Calculations on gas-phase ligand exchange between ZrF4 and AlH(CH3)2 to form ZrHF3 and Al(CH3)2F with ωB97X-D3(BJ) yield an entropy change of the reaction at 298 K and 1 bar of 13.6 J/(mol K) and a ZPE contribution to the enthalpy of reaction of 0.7 kJ mol⁻¹. With ωB97X-D3(BJ), we obtain for the gas-phase oxidative addition of HCl to Ir(Me-amd)(CO) to give IrH(Me-amd)Cl(CO) (Me-amd: N,N'-dimethylacetamidinate) an entropy change of the reaction at 298 K and 1 bar of -148.6 J/(mol K) and a ZPE contribution to the enthalpy of reaction of 8.8 kJ mol⁻¹. With ωB97X-D3(BJ), we obtain for the gas-phase ligand exchange TaF5 + Zn(C2H5)2 → Ta(C2H5)F4 + Zn(C2H5)F an entropy change of the reaction at 298 K and 1 bar of 7.5 J/(mol K) and a ZPE contribution to the enthalpy of reaction of 0.5 kJ mol⁻¹. Calculations on the gas-phase reaction Ru(cyclo[CHCHCHCHN])(EtCp) + SiH(NH2)3 → RuH(EtCp) + Si(NH2)3(cyclo[NCHCHCHCH]) (second reactant: a molecular model of a hydride on nitride; surface modeled: silicon nitride) with ωB97X-D3(BJ) yield an entropy change of the reaction at 298 K and 1 bar of 25.4 J/(mol K) and a ZPE contribution to the enthalpy of reaction of -5.5 kJ mol⁻¹. With ωB97X-D3(BJ), we obtain for gas-phase ligand exchange between WF6 and TiCl4 to form WClF5 and TiCl3F an entropy change of the reaction at 298 K and 1 bar of 26.5 J/(mol K) and a ZPE contribution to the enthalpy of reaction of -0.4 kJ mol⁻¹. With ωB97X-D3(BJ), we obtain for the gas-phase silylation Ru(CH3)Cp(CO)2 + SiH4 → Ru(SiH3)Cp(CO)2 + CH4 an entropy change of the reaction at 298 K and 1 bar of -4.0 J/(mol K) and a ZPE contribution to the enthalpy of reaction of 6.2 kJ mol⁻¹. With ωB97X-D3(BJ), we obtain for the gas-phase ligand exchange TaBr5 + SiH3N(CH3)2 → Ta(N(CH3)2)Br4 + SiH3Br an entropy change of the reaction at 298 K and 1 bar of 1.7 J/(mol K) and a ZPE contribution to the enthalpy of reaction of 0.0 kJ mol⁻¹. With ωB97X-D3(BJ), we obtain for gas-phase ligand exchange between HfCl4 and AlH(CH3)2 to form HfHCl3 and Al(CH3)2Cl an entropy change of the reaction at 298 K and 1 bar of 13.7 J/(mol K) and a ZPE contribution to the enthalpy of reaction of 1.4 kJ mol⁻¹. With ωB97X-D3(BJ), we obtain for the gas-phase oxidative addition RhCp + CH3CH2I → Rh(C2H5)CpI an entropy change of the reaction at 298 K and 1 bar of -184.3 J/(mol K) and a ZPE contribution to the enthalpy of reaction of 5.4 kJ mol⁻¹. Calculations on the gas-phase reaction between CrO2Cl2 and H2 yielding the addition product Cr(OH)2Cl2 with ωB97X-D3(BJ) yield an entropy change of the reaction at 298 K and 1 bar of -86.2 J/(mol K) and a ZPE contribution to the enthalpy of reaction of 24.1 kJ mol⁻¹. Calculations on the gas-phase abstraction Ti(CH3)Cl3 + H → Ti(CH3)Cl2 + HCl with ωB97X-D3(BJ) yield an entropy change of the reaction at 298 K and 1 bar of 61.7 J/(mol K) and a ZPE contribution to the enthalpy of reaction of 9.9 kJ mol⁻¹. Calculations on the reaction of WOCl4 with N2H4 to form WO(NH2NH)Cl3 and HCl in the gas phase with ωB97X-D3(BJ) yield an entropy change of the reaction at 298 K and 1 bar of -22.1 J/(mol K) and a ZPE contribution to the enthalpy of reaction of -8.3 kJ mol⁻¹. Calculations on gas-phase ligand exchange between CrO2Cl2 and Al(CH3)3 to form CrO2(CH3)Cl and Al(CH3)2Cl with ωB97X-D3(BJ) (remark: a species has a lower, rearranged form) yield an entropy change of the reaction at 298 K and 1 bar of 9.1 J/(mol K) and a ZPE contribution to the enthalpy of reaction of 3.3 kJ mol⁻¹. With ωB97X-D3(BJ), we obtain for the gas-phase reaction between MoOF4 and SiH2 yielding the insertion product MoO(SiH2F)F3 an entropy change of the reaction at 298 K and 1 bar of -132.7 J/(mol K) and a ZPE contribution to the enthalpy of reaction of 15.9 kJ mol⁻¹. With ωB97X-D3(BJ), we obtain for the gas-phase abstraction Al(CH3CH(CH3)O)(CH3)2 + CH3 → Al(CH3CH(CH2)O)(CH3)2 + CH4 an entropy change of the reaction at 298 K and 1 bar of -8.8 J/(mol K) and a ZPE contribution to the enthalpy of reaction of 0.7 kJ mol⁻¹. Calculations on the reaction of InF3 with CH3OH to form In(CH3O)F2 and HF in the gas phase with ωB97X-D3(BJ) yield an entropy change of the reaction at 298 K and 1 bar of 0.5 J/(mol K) and a ZPE contribution to the enthalpy of reaction of -6.3 kJ mol⁻¹. With ωB97X-D3(BJ), we obtain for gas-phase silyl group transfer between GeH4 and SiH4 producing GeH3SiH3 and H2 an entropy change of the reaction at 298 K and 1 bar of -0.1 J/(mol K) and a ZPE contribution to the enthalpy of reaction of -8.6 kJ mol⁻¹. With ωB97X-D3(BJ), we obtain for the reaction of GeH4 with HCl to form GeH3Cl and H2 in the gas phase an entropy change of the reaction at 298 K and 1 bar of -9.7 J/(mol K) and a ZPE contribution to the enthalpy of reaction of -4.9 kJ mol⁻¹. Calculations on gas-phase ligand exchange between IrF6 and AlH3 to form IrHF5 and AlH2F with ωB97X-D3(BJ) yield an entropy change of the reaction at 298 K and 1 bar of 46.0 J/(mol K) and a ZPE contribution to the enthalpy of reaction of 4.2 kJ mol⁻¹. Calculations on gas-phase ligand exchange between MoF6 and AlH(CH3)2 to form MoHF5 and Al(CH3)2F with ωB97X-D3(BJ) yield an entropy change of the reaction at 298 K and 1 bar of 25.7 J/(mol K) and a ZPE contribution to the enthalpy of reaction of 7.0 kJ mol⁻¹. Calculations on the gas-phase reaction between MoO2Cl2 and SiCl2 yielding the insertion product MoO2(SiCl3)Cl with ωB97X-D3(BJ) (remark: a species has a lower, rearranged form) yield an entropy change of the reaction at 298 K and 1 bar of -163.2 J/(mol K) and a ZPE contribution to the enthalpy of reaction of 5.0 kJ mol⁻¹. Calculations on the gas-phase ligand exchange Rh(CH2CHCH2)3 + Al(C2H5)3 → Rh(CH2CHCH2)2(C2H5) + Al(CH2CHCH2)(C2H5)2 with ωB97X-D3(BJ) yield an entropy change of the reaction at 298 K and 1 bar of 3.0 J/(mol K) and a ZPE contribution to the enthalpy of reaction of -0.7 kJ mol⁻¹. With ωB97X-D3(BJ), we obtain for the gas-phase silylation Ru(C2H5)Cp(CO)2 + Si2H6 → Ru(SiH3)Cp(CO)2 + SiH3CH2CH3 an entropy change of the reaction at 298 K and 1 bar of 9.1 J/(mol K) and a ZPE contribution to the enthalpy of reaction of 3.0 kJ mol⁻¹. With ωB97X-D3(BJ), we obtain for the gas-phase protolysis Co(tmeda)Cl2 + N2H4 → Co(NH2NH)(tmeda)Cl + HCl (tmeda: tetramethylethylenediamine) an entropy change of the reaction at 298 K and 1 bar of -16.0 J/(mol K) and a ZPE contribution to the enthalpy of reaction of -14.8 kJ mol⁻¹. Calculations on the homogeneous gas reaction in which Pt(CH3)2(CO)2 oxidatively adds HCl to afford PtH(CH3)2Cl(CO)2 with ωB97X-D3(BJ) (remark: the path may end in a higher isomer of the product) yield an entropy change of the reaction at 298 K and 1 bar of -142.7 J/(mol K) and a ZPE contribution to the enthalpy of reaction of 12.3 kJ mol⁻¹. With ωB97X-D3(BJ), we obtain for the gas-phase ligand exchange Pt(MeCp)(CH3)3 + AlH(CH3)2 → PtH(MeCp)(CH3)2 + Al(CH3)3 an entropy change of the reaction at 298 K and 1 bar of -0.4 J/(mol K) and a ZPE contribution to the enthalpy of reaction of 1.5 kJ mol⁻¹. Calculations on gas-phase ligand exchange between MoI4 and Al(CH3)3 to form Mo(CH3)I3 and Al(CH3)2I with ωB97X-D3(BJ) yield an entropy change of the reaction at 298 K and 1 bar of 23.0 J/(mol K) and a ZPE contribution to the enthalpy of reaction of 1.4 kJ mol⁻¹. With ωB97X-D3(BJ), we obtain for the gas-phase abstraction Cu(dmap)2 + H → Cu(CH3N(CH3)CHCH(CH3)O)(dmap) + H2 (dmap: 1-dimethylamino-2-propoxide) an entropy change of the reaction at 298 K and 1 bar of 29.6 J/(mol K) and a ZPE contribution to the enthalpy of reaction of -9.0 kJ mol⁻¹. With ωB97X-D3(BJ), we obtain for the gas-phase reaction Si(CH3)3(NHSi(CH3)3) + B(OH)(OSiH3)2 → Si(CH3)3(OB(OSiH3)2) + Si(CH3)3(NH2) (second reactant: a molecular model of boron's hydroxyl; surface modeled: silica) an entropy change of the reaction at 298 K and 1 bar of 6.6 J/(mol K) and a ZPE contribution to the enthalpy of reaction of -1.7 kJ mol⁻¹. Calculations on the abstraction reaction SiH2I2 + H → SiH2I + HI in the gas phase with ωB97X-D3(BJ) yield an entropy change of the reaction at 298 K and 1 bar of 49.1 J/(mol K) and a ZPE contribution to the enthalpy of reaction of 6.2 kJ mol⁻¹. Calculations on the gas-phase ligand-exchange pathway from Ir(acac)(CO)2 + BH3 to IrH(CO)2 + BH2OC(CH3)(CHC(CH3)(O)) (acac: acetylacetonate) with ωB97X-D3(BJ) yield an entropy change of the reaction at 298 K and 1 bar of 41.5 J/(mol K) and a ZPE contribution to the enthalpy of reaction of 9.0 kJ mol⁻¹. Calculations on the gas-phase ligand exchange Cu(iPr-amd) + AlH(CH3)2 → CuH + Al(iPr-amd)(CH3)2 (iPr-amd: N,N'-diisopropylacetamidinate) with ωB97X-D3(BJ) yield an entropy change of the reaction at 298 K and 1 bar of -41.2 J/(mol K) and a ZPE contribution to the enthalpy of reaction of 0.3 kJ mol⁻¹.